Computed values

* YAG (YAG), niobium substitutional on aluminum, substitutional site 16a, coordination number 6 with O ligands, mean bond length at the site 1.92 Å: r2SCAN with HSE06 band edges (remark: less sure for a partly filled d or f shell; the host's gap may be too narrow) transition level above valence band (+2/+1) 3.94 eV, transition level below conduction band (+2/+1) 2.32 eV, transition level above valence band (+1/0) 4.86 eV, transition level below conduction band (+1/0) 1.40 eV, transition level above valence band (0/-1) 5.67 eV, transition level below conduction band (0/-1) 0.58 eV
* wurtzite cadmium selenide [P6<sub>3</sub>mc], fluorine at an interstitial site: HSE06 (remark: a lower state may be missing; spin-orbit coupling matters here, and is left out; this method missed its lab check) transition level above valence band (+1/-1) 0.38 eV
* interstitial Pt in amorphous Al<sub>2</sub>O<sub>3</sub>, mean over the most stable site of each cell: HSE06 on r2SCAN geometries (remark: not checked against measurements; a learned potential made the glass) transition level above valence band (+3/+2) 0.49 eV, transition level above valence band (+2/0) 2.43 eV, transition level above valence band (0/-1) 4.65 eV
* an extra Ti atom in hydrogenated amorphous silicon carbonitride (SiCN:H) with 39% H, mean over cells' lowest sites: PBEsol on r2SCAN geometries (remark: not checked against measurements; the glass is a bond-switching model; this method may prefer other sites) transition level above valence band (+1/0) 1.64 eV
* InAlP<sub>2</sub> [P-4m2], tungsten at an interstitial site: DD-RSH-CAM (remark: a lower state may be missing; spin-orbit coupling matters here, and is left out; less sure for a partly filled d or f shell; this method missed its lab check) transition level above valence band (+2/+1) 0.84 eV, transition level below conduction band (+2/+1) 1.54 eV, transition level above valence band (+1/0) 1.37 eV, transition level below conduction band (+1/0) 1.01 eV
* sphalerite-type cadmium telluride, hydrogen at an interstitial site, spin-polarized, total moment 1 μB at charge state 0 and 0 μB at charge state -1: DD-r2SCAN (remark: one charge is never the lowest (negative U)) transition level above valence band (0/-1) 0.91 eV, transition level below conduction band (0/-1) 0.89 eV
* ZrO2 [Pca21], interstitial Cl: DD-RSH-CAM (remark: a lower state may be missing; the guest may have taken a host atom's site; a charge may not be stable; the carriers may be the host's own; this method missed its lab check) transition level above valence band (-2/-3) 5.75 eV, transition level below conduction band (-2/-3) 0.73 eV
* Ga3AlP4 [P-43m], Bi on Al's site, an ordered alloy: G0W0@r2SCAN + r2SCAN relaxation energies (remark: spin-orbit coupling matters here, and is left out; not converged with the cell's size; not checked against measurements) transition level above valence band (+2/+1) 0.69 eV, transition level above valence band (+1/0) 1.26 eV
* zinc blende gallium arsenide, tantalum substitutional on gallium, spin-polarized, total moment 0 μB at charge state +2 and 1 μB at charge state +1: HSE06 transition level above valence band (+2/+1) 0.15 eV, transition level below conduction band (+2/+1) 1.20 eV
* 4H-silicon carbide, pair made of a phosphorus substitutional on silicon and nitrogen at an interstitial site, lowest-energy configuration for each charge state: r²SCAN (remark: the pair may not be bound; one charge would lose its carrier to a band; not checked against measurements) transition level above valence band (+2/+1) -0.23 eV, pressure coefficient of the transition level's height above the valence band (+2/+1) 3 meV/GPa, pressure coefficient of the transition level's depth below the conduction band (+2/+1) 0 meV/GPa
* α-beryllium oxide, boron substitutional on beryllium, spin-polarized, total moment 0 μB at charge state -1 and 1 μB at charge state -2: r²SCAN (remark: it has rearranged away from the named sites; one charge is never the lowest (negative U); this method missed its lab check) transition level above valence band (-1/-2) 7.94 eV, transition level below conduction band (-1/-2) 0.62 eV
* HfO2 [P42/nmc], Al on Hf's site: r2SCAN with HSE06 band edges (remark: the host's gap may be too narrow; the carriers probably lie mostly on the host's atoms; this method missed its lab check) transition level above valence band (+1/-1) 1.42 eV, transition level below conduction band (+1/-1) 4.95 eV